First-principles data

With DFT (PBEsol), we obtain for Co3Pd2 (P63/mmc) a formation energy of 0.10 eV/atom.